First-principles data

tetragonal AuZn2Ga(110) (P4/mmm) (9.8 Å slab) was studied in r2SCAN meta-GGA, where its calculated energy gap equals 0.00 eV.

Cl substituting for S in UPS (P4/nmm) (1 in 8) was studied in MS-B86bl (remark: doubtful: it includes the strain energy of another functional's geometry), where its substitutional energy equals 1.04 eV.